DFT results

| Compound | Symmetry | System | Functional | Result |
|---|---|---|---|---|
| PbCs<sub>2</sub>F<sub>6</sub> | No. 225 | - | DFT-PBE | VRH Poisson's ratio 0.335; polycrystalline longitudinal sound velocity 1.957 km/s; aggregate shear-wave velocity V<sub>S</sub> 0.976 km/s; Debye temperature Θ<sub>D</sub> from the average sound velocity 113.5 K |
| ReZrS<sub>3</sub>Te | No. 156 | biaxially strained by -1.2% in the (0001) plane | optB88-vdW | density of electronic states g(E) within roughly 0.2 eV on either side of the Fermi level 0.944 states/eV per atom |